Calculated properties

Compound, Case, Method, Remark, Result
MgO, "H–H defect pair (H_i–H_i), lowest-energy structure taken separately for each charge", DFT (r2SCAN), the pair may not be bound; not checked against measurements, "lowest principal value of the elastic dipole (positive if it expands the crystal) (charge -2, Fermi level at the valence band top) 20.4 eV; middle principal value of the elastic dipole (positive if it expands the crystal) (charge -2, Fermi level at the valence band top) 26.1 eV; highest principal value of the elastic dipole (positive if it expands the crystal) (charge -2, Fermi level at the valence band top) 26.7 eV"
free-standing 2H-WSe2 monolayer containing Ta_W beside V_Se, -, hybrid DFT (HSE06), such values missed their lab check, transition level above valence band (0/-1) 0.55 eV; transition level below conduction band (0/-1) 1.52 eV; transition level relative to the vacuum level (0/-1) -4.92 eV
B-Ta2O5, Cd replacing Ta (CdTa), r2SCAN with HSE06 band edges, a charge may not be stable; the host's gap is unsure; the carriers probably lie mostly on the host's atoms, transition level above valence band (+3/+2) 0.76 eV; transition level below conduction band (+3/+2) 3.98 eV; transition level above valence band (+2/+1) 0.83 eV; transition level below conduction band (+2/+1) 3.91 eV
amorphous phase of InGaZnO4 (270 K/ps quench), "O atom (bonded to 1 In and 3 Zn; 3.70 Å from the defect) at an O vacancy holding one H (charge -1; as H on metal; the missing O was bonded to 2 In and 1 Ga; nearest metals Zn at 1.7 Å, In at 2.0 Å, In at 2.5 Å, Zn at 3.0 Å and Ga at 3.5 Å)", DFT (r2SCAN), "not checked against measurements; a learned potential made the glass; it may ionize in a larger cell; metals trap two of the electrons, and in HSE06 such forms are almost never as stable as charge +1; without the cell's charged background, about 0.2 eV higher per unit of positive charge; with the core hole its sign may differ", initial-state O 1s binding-energy shift (relative to its element's mean in the defect-free film) -0.08 eV; initial-state O 1s binding-energy shift (relative to the same atom without the defect) -0.48 eV
the reaction Ta(Cp)* + H* → Ta* + CpH* on Al-terminated Al3Ta(110), -, RPBE//rev-vdW-DF2, "only an estimate, as no saddle converged", activation barrier from the separately adsorbed reactants 2.47 eV
the reaction Ta(N(CH3)2)4N* → Ta(N(CH3)2)3N* + N(CH3)2* on N-terminated ε-TaN(10-11), -, harmonic transition-state theory on rev-vdW-DF2, "this method missed its lab check on barriers; no saddle, as the path falls straight to the products", "log10 of the forward rate constant in s⁻¹ (200 °C) 13.0; log10 of the forward rate constant in s⁻¹ (300 °C) 13.1; log10 of the forward rate constant in s⁻¹ (400 °C) 13.1; log10 of the backward rate constant in s⁻¹ (300 °C, per site at unit coverages) -5.5"
polar orthorhombic (Pca21) ZrO2 with Ba on 3.12% of the cation sites and compensating vacancies on 1.56% of the O sites, "(111) film, -2% biaxial strain, Zr31BaO63 SQS cell, homogeneous polarization switching via Pbcm with O crossing the cation planes", HSE06 on r2SCAN+rVV10 geometries, not checked against measurements, switching barrier 137.2 meV per formula unit
gaseous Hf(NH2)(NMe2)2⁺, "singlet, cation of: amidobis(dimethylamido)hafnium", ωB97X-D3(BJ), -, shortest Hf-N distance (center to ligand) 1.975 Å; longest Hf-N distance (center to ligand) 2.004 Å; smallest N-Hf-N angle 113 degrees; largest N-Hf-N angle 117 degrees